First-principles data

Crystal, Case, Method, Remark, Result
gas-phase reaction MoOF2 → MoF2 + O, -, a collision-limit estimate on PBE0-D3(BJ) with Lindemann falloff, not checked against measurements, "log10 of an upper bound on the rate constant in s⁻¹ (300 °C, in 100 Pa of N2) -43.7"
gaseous SnMe(OH), name: hydroxo(methyl)tin, binary-encounter-Bethe (BEB) theory on Hartree-Fock orbitals with an ωB97M-V threshold, not checked against measurements, total electron-impact ionization cross section at 10 eV 0.400 Å²; total electron-impact ionization cross section at 12 eV 0.904 Å²; total electron-impact ionization cross section at 15 eV 1.87 Å²; total electron-impact ionization cross section at 20 eV 3.95 Å²; total electron-impact ionization cross section at 30 eV 6.64 Å²; total electron-impact ionization cross section at 50 eV 8.61 Å²